Calculated properties

r2SCAN+rVV10 predicts that the band of the Si-O stretch of O bonded to Hf and Si (mixed with the bend of OH bonded to Hf and Si; one mode per cell) at the reacting site after the step O-HfCl2(OH)* + H2O → O-HfCl(OH)2* + HCl (earlier: HfCl4 binds at O-H and loses Cl as HCl, then H2O replaces the grafted group's Cl with OH, releasing HCl) on Q³ α-cristobalite SiO2(101) surface (4.9 SiOH nm⁻²) (1.6 nm² cell) (remark: not checked against measurements; the product may have lower forms) has an integrated IR absorption intensity per cell, polarised along the surface normal of 56 km/mol. harmonic transition-state theory on RPBE//rev-vdW-DF2 predicts that the reaction Ti(CH3CH(CH3)O)4* → TiO(CH3CH(CH3)O)3* + CH3CHCH3* on N/Ti-terminated TiN(100) has a log10(k_1/s⁻¹), forward step, T = 200 °C of 2.9, a log10(k_1/s⁻¹), forward step, T = 300 °C of 4.8, a log10(k_1/s⁻¹), forward step, T = 400 °C of 6.2, a lg(k_rev/s⁻¹) at 300 °C, site-normalised, unit coverages of -2.6 and a log10 of the reaction probability per gas-surface collision at 300 °C of -15.8.